Calculated properties

Crystal & Symmetry & Case & Functional & Remark & Defect formation energy [eV] \\
\hline
CaRuPtSi2 & I-4m2 & neutral Ca-on-Pt antisite, 25-atom cell, from the pure elements & HSE06 & doubtful: it includes the strain energy of another functional's geometry & 5.4 \\